Calculated properties

crystal & space group & method & effective mass of electrons [m_0] \\
\hline
orthorhombic AuNpRbS$_3$ & Cmcm & r2SCAN+rVV10 & 4.20 \\
orthorhombic CsKSe & Pnma & r2SCAN+rVV10 & 0.29 \\
trigonal Cl$_9$Cs$_3$Mn$_2$Pb & P$\bar{3}$m1 & r2SCAN+U+rVV10 & 0.83 \\
orthorhombic AlF$_6$InLi$_2$ & Imm2 & DFT-r2SCAN & 1.10 \\
rhombohedral Br$_6$CsPb$_2$Tl & R3 & r2SCAN+rVV10 & 0.87 \\
TiV3Sb2(PO4)6 & P1 & r2SCAN+U & 27.00 \\
triclinic C$_{14}$H$_{24}$Ag$_2$F$_4$O$_4$S$_4$ & P$\bar{1}$ & r2SCAN+rVV10 & 8.20 \\
monoclinic C$_{14}$H$_{15}$FeNO$_2$ & P2$_1$ & r2SCAN+rVV10 & 7.80 \\
Li8PuS6 & R-3 & DFT-r2SCAN & 17.00 \\
monoclinic FeFrSe$_2$ & C2/c & r2SCAN+rVV10 & 4.80 \\
monoclinic K$_2$SnTe$_4$Th & P2/m & r2SCAN+rVV10 & 0.84 \\
monoclinic Na$_3$O$_8$P$_2$Tl & C2/m & DFT-r2SCAN & 0.81 \\
Cs3Mg2HgCl9 & P-3m1 & r2SCAN+rVV10 & 0.41 \\
monoclinic BrFZn & P2$_1$/c & r2SCAN+rVV10 & 0.42 \\
MgRuSbO6 & P42nm & DFT-r2SCAN & 2.20 \\
monoclinic H$_8$N$_4$RbY & C2/c & DFT-r2SCAN & 0.49 \\
cubic BaSiSr & F$\bar{4}$3m & DFT-r2SCAN & 1.00 \\
orthorhombic AgCdCl$_4$Cu & Imma & DFT-r2SCAN & 0.34 \\
Mn(OH)F & R3m & r2SCAN+U+rVV10 & 0.51 \\
monoclinic CaCuH$_4$Rb & P2$_1$/m & DFT-r2SCAN & 0.67 \\
tetragonal BrHfI$_5$Rb$_2$ & I4mm & r2SCAN+rVV10 & 1.10 \\
monoclinic I$_4$KRbTl$_2$ & P2/m & r2SCAN+rVV10 & 0.45 \\
triclinic C$_{17}$H$_{18}$FeO & P1 & r2SCAN+rVV10 & 20.00 \\
tetragonal Rb$_2$Se$_4$SnZn & I$\bar{4}$2m & r2SCAN+rVV10 & 0.62 \\
monoclinic Br$_2$ISr & C2/m & r2SCAN+rVV10 & 8.30 \\
PbMoO3(SeO3) & P-1 & DFT-r2SCAN & 1.40 \\
orthorhombic Cs$_2$Se$_5$ & P2$_1$2$_1$2$_1$ & r2SCAN+rVV10 & 1.20 \\
monoclinic GaSe$_2$Tl & - & r2SCAN+rVV10 & 0.37 \\
monoclinic B$_8$Ge$_2$H$_2$K$_4$O$_{19}$ & C2/c & DFT-r2SCAN & 0.79 \\
cubic Cs$_2$F$_6$GaTl & Fm$\bar{3}$m & DFT-r2SCAN & 1.20 \\
monoclinic AsBa$_6$Bi$_2$N & P2$_1$/c & r2SCAN+rVV10 & 0.34 \\
monoclinic Br$_8$CdNa$_2$U & P2/m & r2SCAN+U & 15.00 \\